Calculated properties

PBEsol gives ZnHg₄Sc₂ (P4/mmm) a shear modulus of 25 GPa and a Young's modulus of 66 GPa. r2SCAN gives Ti₃KON₃ (P4/nmm) a shear modulus of 59 GPa and a Young's modulus of 152 GPa. r2SCAN+rVV10 gives NaSi₃BO₈ (P2₁) a shear modulus of 49 GPa and a Young's modulus of 116 GPa. r2SCAN gives OsAs₂Se (P1) a shear modulus of 92 GPa and a Young's modulus of 223 GPa. r2SCAN predicts that PbCdPtPd (Cmcm) has a shear modulus of 33 GPa and a Young's modulus of 90 GPa. r2SCAN gives Al₆AgLi (Fm3̄m) a shear modulus of 40 GPa and a Young's modulus of 103 GPa. r2SCAN predicts that AlAgTa (Cmme) has a shear modulus of 46 GPa and a Young's modulus of 124 GPa. r2SCAN predicts that Ti2ON (P-62m) has a shear modulus of 113 GPa and a Young's modulus of 291 GPa.